Calculated properties

BaTiO3 perovskite with 2 Er on Ti sites and 1 oxygen vacancy per 8 f.u., stress-free P1 structure, lowest-energy arrangement identified by r2SCAN+rVV10 (remark: not checked against measurements) => effective CN of Er atoms 5.9, Δr_max(Er) from the ideal site 0.07 Å, average Ti bond length 1.906 Å, shortest Ti bond length 1.819 Å, effective CN of Ti atoms 4.6, Δr_max(Ti) from the ideal site 0.27 Å